Calculations on Hf₄TiAl₃ (Fmmm) with HSE06 yield a calculated band gap of 0.00 eV.

With HSE06, we obtain for Li4UO5 (I4/m) (+0.75% biaxial strain in the (001) plane) a calculated band gap of 4.14 eV.

Calculations on Cd₂AuZn₃ (R3̄m) with vdW-DF yield a calculated band gap of 0.00 eV.

With PBEsol+U, we obtain for ScNi4In (F-43m) a calculated band gap of 0.00 eV.

With HSE06, we obtain for Hg₂OS (I4̄2d) a calculated band gap of 0.00 eV.

Calculations on GaAlSTeSe (P1) (P1 ordering, 36% unlike pairs) with HSE06 yield a calculated band gap of 3.00 eV.

With PBEsol+DMFT, we obtain for Fe₃N₂ (R3̄c) a calculated band gap of 0.00 eV.

Calculations on SrLaAgZn (Pm) (Pm order with 75% unlike pairs) with HSE06 yield a calculated band gap of 0.00 eV.

Calculations on Ge₂W (I4/mmm) with r²SCAN+SOC yield a calculated band gap of 0.00 eV.

With PBEsol+DMFT, we obtain for PtFe₆Ni₇ (P4/mmm) (under 6 GPa) a calculated band gap of 0.00 eV.

Calculations on Cu₃AgPd₅ (I4̄m2) with r2SCAN yield a calculated band gap of 0.00 eV.

With MS-B86bl, we obtain for H2Pb2O3 (P-3m1) a calculated band gap of 0.83 eV.